Computed values

- Bi₂SbTe(101̄0) surface (R3̄m), 4.0 Å film: HSE workfunction 4.68 eV
- MoPt3Ni3 (P63/m), (0001) surface, 8.6 Å film: GGA-PBEsol workfunction 5.41 eV
- marcasite-type NiSe₂(100) surface, 7.3 Å film: MS-PBEl workfunction 4.84 eV
- MgMo4Ir5 (P4/mmm), (110) surface, 5.9 Å film: HSE workfunction 4.66 eV
- SnAlMg₄(101) surface (P4/mmm), 3.9 Å film: r²SCAN workfunction 3.76 eV
- MoZrGe(100) surface (Pnma), 7.0 Å film: GGA-PBEsol workfunction 3.09 eV
- Pt₅Rh₆Ta(010) surface (Cmmm), 11.6 Å film: HSE workfunction 5.19 eV
- IrRu₅Ti₆(001) surface (Immm), 19.4 Å film: HISS workfunction 4.61 eV
- Al₃CuRu₂(101) surface (P4/mmm), 11.4 Å film: r²SCAN workfunction 3.90 eV
- CuLa₃(100) surface (Imm2), 9.0 Å film: HSE workfunction 2.87 eV
- PdRuSc₂(110) surface (P4/mmm), 9.1 Å film: GGA-PBEsol workfunction 4.03 eV
- InNi₂Sc₂, (100) surface slab, about 7 Å thick (on the ordered crystal's own axes), with Pd for the outermost Ni: vdW-DF2 workfunction 3.42 eV
- PtRuTa₂(100) surface (I4/mmm), 4.0 Å film: HSE workfunction 4.16 eV
- Rh₆Mg₂C(111) surface (Fm3̄m), 9.0 Å film: r²SCAN workfunction 4.66 eV
- Ni₂FeMn(112̄0) surface (R3m), 7.3 Å film: GGA-PBEsol (remark: doubtful) workfunction 4.34 eV
- GaIn₂Sr₄(101̄1) surface (R3̄m), 4.8 Å film: BEEF-vdW workfunction 2.66 eV
- La2ScTe2S2 (I4/mmm), (100) surface, 4.8 Å film: HSE workfunction 3.24 eV
- GaRh₃(311) surface (Pm3̄m), 11.4 Å film: BEEF-vdW workfunction 5.00 eV
- BiIn₂Sr, (100) surface slab, about 10 Å thick (on the ordered crystal's own axes), with Ga for the outermost In: GGA-PBEsol workfunction 3.48 eV
- Pd₄SrSi₄(101) surface (I4/m), 8.0 Å film: HISS workfunction 4.54 eV
- SnAl₂Sr₃Ge(100) surface (Imm2), 6.5 Å film: v2-sregTM workfunction 3.16 eV
- Co₃Si(100) surface (Pmmn), 7.9 Å film: HSE workfunction 4.44 eV
- In₅Co(100) surface (I4/mcm), 10.4 Å film: GGA-PBEsol workfunction 4.05 eV
- RuB₂, (100) surface slab, about 10 Å thick: r2SCAN+rVV10 workfunction 5.08 eV